{"compound": "K2Cd2F4BrCl", "space_group": "I4mm", "method": "r2SCAN meta-GGA", "effective mass of electrons [mₑ]": 0.43}
{"compound": "Zn3Mg4O7", "space_group": "I4/mmm", "method": "SCAN+rVV10", "effective mass of electrons [mₑ]": 0.38}
{"compound": "MgLiN3O6", "space_group": "R3m", "method": "TASK", "effective mass of electrons [mₑ]": 2.89}
{"compound": "Mg2Cs2Si2O7", "space_group": "P-31m", "method": "LAK", "effective mass of electrons [mₑ]": 0.40}
{"compound": "PbHgCs2Se4", "space_group": "I-4", "method": "r2SCAN meta-GGA", "effective mass of electrons [mₑ]": 0.37}
{"compound": "CdCa2O3", "space_group": "Immm", "method": "vdW-DF3-opt2", "effective mass of electrons [mₑ]": 0.39}
{"compound": "Bi2Sr3O8", "space_group": "R-3m", "method": "GGA-PBEsol", "effective mass of electrons [mₑ]": 0.26}
{"compound": "SrBaTi2N4", "space_group": "P4mm", "method": "GGA-PBEsol", "remark": "doubtful", "effective mass of electrons [mₑ]": 0.22}
{"compound": "Pb2Sn2SeS2Te", "space_group": "Cm", "method": "vdW-DF2", "remark": "doubtful", "effective mass of electrons [mₑ]": 0.20}
{"compound": "Zn7S3Te4", "space_group": "Imm2", "method": "GGA-PBEsol", "effective mass of electrons [mₑ]": 0.11}
{"compound": "GaMnInF6", "space_group": "P312", "method": "PBEsol+U", "effective mass of electrons [mₑ]": 0.51}
{"compound": "CaSrSb", "space_group": "I4/mmm", "method": "BEEF-vdW", "remark": "doubtful: the gap is so narrow that the bands may be inverted", "effective mass of electrons [mₑ]": 0.68}
{"compound": "CsRbS", "space_group": "R-3m", "method": "GGA-PBEsol", "effective mass of electrons [mₑ]": 0.34}
{"compound": "In3Ca3S3ICl2", "space_group": "Cm", "method": "DFT-LDA", "remark": "doubtful", "effective mass of electrons [mₑ]": 1.09}
{"compound": "MgCd2ZnO4", "space_group": "Amm2", "method": "SG4", "effective mass of electrons [mₑ]": 0.10}
{"compound": "In2Ga2AsSbP2", "space_group": "Pm", "method": "HSE06 hybrid DFT", "effective mass of electrons [mₑ]": 0.08}